Computed values

We ran SCAN+rVV10 on a (11-20)-oriented surface of RbCrSe2 (R3m, rhombohedral) (thickness t = 7.6 Å) (remark: doubtful: it includes the strain energy of another functional's geometry) and found that its surface energy is 0.6 J/m^2.
We ran LDA on Ta at the Ni position in Ni2In3 (P-3m1, trigonal) (substituted fraction x = 1/12) (remark: doubtful: it includes the strain energy of another functional's geometry) and found that its substitutional energy is 2.4 eV.
When Sc2Zn3Si (Fmmm) is calculated with vdW-DF3-opt2, the electronic density of states near the Fermi level (within about 0.4 eV) is 0.554 states/eV per atom.
We ran r2SCAN+D3(BJ) on a neutral Ag-on-Sr antisite defect in Sr2AgAuO4 (C2/m, monoclinic) (24 atoms per supercell, pure elements as reference) (remark: doubtful: it includes the strain energy of another functional's geometry) and found that its formation energy E_f is 7.0 eV.
We ran HSE06 on Al2Se2Te (I4_1md, tetragonal) and found that its hole effective mass (harmonic mean over directions) is 1.531 mₑ.
We ran r2SCAN on NiPdIr4Si4 (C2/m, monoclinic) and found that its atomic volume is 14 Å³ per atom.
When Pt5Sn (Cmmm) is calculated with HSE06, the calculated band gap Eg is 0.0 eV.
We ran HSE06 on a (11-20)-oriented surface of Sc2CS (P6_3/mmc, hexagonal) (thickness t = 3.4 Å) and found that its electron affinity (EA) is 2.4 eV.
We ran HSE06 on the neutral N vacancy (next to 5 Ti and 1 V) in Ti2VCN2 (I4mm, tetragonal) (30 atoms per supercell, pure elements as reference) (remark: doubtful: it includes the strain energy of another functional's geometry) and found that its formation energy E_f is 2.0 eV.
We ran optB88-vdW on Au at the Pt position in Ca3Pt6PdB2 (C2/m, monoclinic) (substituted fraction x = 1/18) and found that its electronic density of states near the Fermi level (within about 0.4 eV) is 0.257 states/eV per atom.
We ran r2SCAN on InAl5PAs5 (P3m1, trigonal) and found that its lattice parameter along the a axis is 4.027 Å and its c lattice constant is 19.95 Å.
When Bi at the Nb position (site 3 of 3) in a sheet of Nb3ReSe8 (substituted fraction x = 1/9) is calculated with MACE-MPA-0 (machine-learned potential), the substitutional energy is 2.6 eV.
When InAlPSb (R3m, rhombohedral) is calculated with r2SCAN+D3(BJ), the calculated energy separation between the highest filled and lowest empty states is 0.000 eV.
When the neutral Sb vacancy in double perovskite Cs2NaSbCl6 (Fm-3m, cubic) (40-atom host supercell) is calculated with PBEsol (remark: doubtful: two programs disagree under PBEsol), the calculated widest band gap in the vicinity of the Fermi level is 2.814 eV.
We ran HSE06 on Li3AgCu2P2S8 (C2, monoclinic) and found that its energy relative to the composition-weighted average of Ag2CuPS4 and Li2CuPS4 in their Aem2 forms is 1.700 meV atom⁻¹.
When a (110)-oriented surface of HfNbMn2 (P4/mmm, tetragonal) (thickness t = 4.3 Å) is calculated with r2SCAN, the net magnetic moment μ is 1.0 μ_B/atom.
When the neutral Al vacancy (next to 6 Al, 2 Mo, 2 Ni and 2 Ti) in TiMoNi2Al4 (Pmm2, orthorhombic) (32-atom host supercell) is calculated with r2SCAN, the average outward breathing displacement of the defect's nearest neighbours is -0.018 Å and the maximum host-atom displacement is 0.112 Å.
When TiMoSe4 (Cm, monoclinic) is calculated with HSE12s, the electronic density of states near the Fermi level (within about 0.4 eV) is 0.388 states/eV per atom.
We ran r2SCAN on a (010)-oriented surface of Hg2Zn3Se3Te2 (Cm, monoclinic) (thickness t = 8.5 Å) and found that its valence band maximum below the vacuum level is 5.6 eV.
We ran optB86b-vdW on Bi at the S position (site 3 of 3) in wurtz-stannite AgCd2GaS4 (substituted fraction x = 1/16) (remark: doubtful: differences from other cells or methods may come from unequal k-meshes, smearings or other settings) and found that its largest atomic spin magnetic moment is 0.279 Bohr magnetons.
We ran HSE06 on α-PbCl2-type MnF2 (remark: not the ground state) and found that its ΔHf is -2.8 eV per atom. Measurements on MnF2 (P42/mnm) find a formation enthalpy of -190 kcal/mol (298 K).
When La at the Y position (site 1 of 2) in Y3MoC3 (Cmcm, orthorhombic) (dopant: La, 8.33%) is calculated with r2SCAN, the electronic density of states near the Fermi level (within about 0.4 eV) is 0.389 states/eV per atom.
We ran MVS on a (11-20)-oriented film of Gd2O3 (thickness of about 7 Å, with substitution of the outermost Gd by La) and found that its largest atomic spin magnetic moment is 6.751 Bohr magnetons.
When a (100)-oriented surface of RhCu2In (I-4m2, tetragonal) (thickness t = 7.8 Å) is calculated with r2SCAN+SOC (remark: doubtful: it includes the strain energy of another functional's geometry), the surface energy is 1.6 J/m^2.
We ran HSE06 on Sc4SnN2S (P-6m2, hexagonal) and found that its electronic density of states near the Fermi level (within about 0.4 eV) is 0.284 states/eV per atom.
When Sb at the Te position (site 2 of 4) in Cd5Hg3Se2Te6 (Pmm2, orthorhombic) (substituted fraction x = 1/12) is calculated with r2SCAN (remark: doubtful), the total magnetic moment per cell is 0.344 Bohr magnetons and the largest atomic spin magnetic moment is 0.071 Bohr magnetons.
When a (110)-oriented surface of AuSnSb2 (I-42d, tetragonal) (thickness t = 9.0 Å) is calculated with HISS, the calculated direct band gap is 0.194 eV.
When an atomically thin sheet of Co2AsTe2 (P6_3/mmc, hexagonal) (3L) is calculated with vdW-DF3-opt2, the work function Φ is 4.8 eV.
We ran r2SCAN+rVV10 on Pb at the Al position (site 5 of 8) in Al8As7Sb (Cm, monoclinic) (substituted fraction x = 1/16) and found that its calculated widest band gap in the vicinity of the Fermi level is 0.414 eV and its calculated energy separation between the highest filled and lowest empty states is 0.000 eV.
When MgPt2In (I4/mmm, tetragonal) is calculated with r2SCAN, the lattice parameter along the a axis is 4.188 Å and the c lattice constant is 7.518 Å.
We ran HSEsol on the neutral Ti vacancy (site 3 of 3) in ZrTi3Fe4 (P4/mmm, tetragonal) (32-atom host supercell) (remark: doubtful) and found that its electronic density of states near the Fermi level (within about 0.4 eV) is 0.266 states/eV per atom.
When the (100) surface of CaMgZn2Al (I-4m2) (12.6 Å film) is calculated with r2SCAN, the surface energy is 1.0 J/m^2.